{"compound": "glassy InGaZnO₄", "system": "In atom (bonded to 6 O; 3.05 Å from the defect) at interstitial H (charge +1; as a hydroxyl; nearest metals Zn at 2.4 Å, Ga at 2.5 Å, In at 2.8 Å, In at 2.9 Å and Zn at 2.9 Å)", "method": "LAK on r2SCAN geometries", "remark": "such values missed their lab check, which had only other elements; a learned potential made the glass; includes a lasting rearrangement of the glass; the sign means little, as η is near 1", "indium-115 quadrupolar coupling C_Q [MHz]": -134}